Calculated properties

PET-OMAD-S (machine-learned potential) gives ordered Mo₀.₇₅W₀.₂₅Si₂ [Immm] a volume of 13.3 Å³ per atom.